First-principles data

Calculations on Mg2HfZn9 [R-3m, rhombohedral] with DFT (r2SCAN) yield a modulus of the hafnium nuclear quadrupole coupling e²Qq/h of 700 MHz and a highest pure quadrupole resonance frequency of hafnium of 150 MHz.
Calculations on YSc2Pd9 [P4/mmm, tetragonal] with DFT (r2SCAN) yield a resistivity–mean free path product along the worst axis of 15.6 ×10⁻¹⁶ Ω m².
With DFT (r2SCAN), we obtain for iridium disulfide [Pnma, orthorhombic] a bulk modulus B of 138 GPa.
With DFT (r2SCAN), we obtain for Ba3Pb2SbO9 [P-1] a resistivity–mean free path product along the worst axis of 59.1 ×10⁻¹⁶ Ω m².